DFT results

Crystal; System; Method; Remark; ¹⁷O NMR quadrupolar coupling parameter C_Q [MHz]
amorphous 2:3:1 indium-gallium-zinc oxide; "O atom (bonded to 4 In; 2.50 Å from the defect) at an O vacancy with one H 6.0 Å away (charge -1; as H on metal; the missing O was bonded to 1 In and 2 Ga; the metals nearest to the vacant site are In at 2.0 Å, Zn at 2.3 Å, Ga at 2.5 Å, Ga at 3.0 Å and In at 3.1 Å)"; LAK on r2SCAN geometries; "such values missed their lab check; a learned potential made the glass; it may ionize in a larger cell; metals trap two of the electrons, and in HSE06 such forms are almost never as stable as charge +1"; 2.17